With ωB97M-V/SMD//B3LYP-D4, we obtain for oxidation in aqueous solution of the Si-Si bond in SiHF-Si on an edge of a ten-silicon-atom cage capped with H, mimicking a (100) face, by CH3C(O)OOH together with HF (3 extra explicit H2O, preassociated etchant at 1 mol/L, multistep oxidation) (remark: this method missed its lab check; the change with temperature is unreliable) a Gibbs energy barrier at 80 °C (largest rise from the reactants or any minimum reached first) of 83.0 kJ/mol and a log10 of the Eyring rate per bond in s⁻¹ (80 °C, 1 mol/L of preassociated etchant) of 0.6. Calculations on the lanthanum-copper pair (La$_\text{Hf}$–Cu$_\text{i}$) in monoclinic hafnium oxide (charge +1, spin 1/2, about C1 symmetry, nucleus: Cu with 4 O at 1.91 to 1.92 Å and 2 Hf at 2.56 Å, part of the defect and with the most spin) with r2SCAN on HSE06 geometries yield a net spin on the atom (in its Voronoi cell) of 0.561 electrons. With r2SCAN ΔSCF on r2SCAN+rVV10 geometries, we obtain for a Mo atom (in C5MoO5; bonded to 5 C, and to 3 Co of the surface) of the adsorbed product of the step Mo(CO)6 → Mo(CO)5* + CO* on bare Co(0001) (coverage 1.19 per nm²) (remark: its lab check passed, but had no case like this; its calibration, in a metal, may not carry over; the product may have lower forms; less sure for a transition metal in a compound) a core-level Mo 3d5/2 binding energy (from the Fermi level, calibrated to one measured line) of 227.66 eV. With ωB97M-V//ωB97X-D3(BJ), we obtain for the gas-phase dissociation WCl5(NCMe)⁻ → WCl4(NCMe)⁻ (rearranged) + Cl (NCMe: acetonitrile) (remark: not checked against measurements; the ion may have a lower form) a dissociation energy at 0 K of 3.48 eV. With TASK, we obtain for C on Si's site near the interface of nitrided SiO2 on the polar faces of 4H-SiC (0.7 Å into the 4H-SiC from interface 1, the Si face, (0001), of 4H-SiC against nitrided SiO2, at a site bonded to 3 C + 1 N) (remark: one site in one model; the same calculation in HSE06 missed its lab check) an effective correlation energy U (charge +1) of 0.65 eV, an effective correlation energy U (charge 0) of 2.27 eV and an effective correlation energy U (charge -1) of 0.47 eV. Calculations on Ag-doped m-Hf$_{0.5}$Zr$_{0.5}$O$_2$ (P21/c), 6.25 cat% Ag, with 4.69% compensating O vacancies (unstressed, disorder represented by a single Hf$_{15}$Zr$_{15}$Ag$_2$O$_{61}$ quasirandom cell) with DFT-HSE06 (remark: not checked against measurements) yield a shortest edge of the pseudocubic cell of 5.143 Å, a middle edge of the pseudocubic cell of 5.190 Å and a longest edge of the pseudocubic cell of 5.325 Å. Calculations on an O atom (in C4H13HfN2O; bonded to H and Hf; accepting an H bond from O) of the adsorbed product of the step O-Hf(NMe2)3* + H2O → O-Hf(NMe2)2(OH)* + HNMe2 (earlier: Hf(NMe2)4 binds at O-H and loses NMe2 as HNMe2) on amorphous InGaZnO$_4$ surface with OH at an areal density of 6.9 nm⁻² (surface concentration Γ = 0.86 nm⁻²) with PBEsol ΔSCF on r2SCAN+rVV10 geometries (remark: its lab check passed, but had no case like this; one small patch, and a learned potential made the glass; the surface is metastable, as it has a lower form; the product may have lower forms) yield a core-level O 1s binding energy (from the vacuum level of the adsorbate-free surface, calibrated to one measured line) of 536.09 eV and a core-level O 1s binding-energy shift (relative to the substrate's own line) of 1.45 eV. Calculations on an α-In2Se3-type monolayer of In2Se2Te (Se-In-Te-In-Se from the bottom) (relaxed from a polar start, fourfold metal below and sixfold above) with PBEsol with spin-orbit coupling (remark: not checked against measurements; rough, as the gap is nearly or fully closed; another form is lower than the polar one) yield a valence band maximum relative to the vacuum above (at 0.08 of the way from Γ to K) of -5.414 eV and a conduction band minimum relative to the vacuum above (at 0.08 of the way from Γ to K) of -5.353 eV.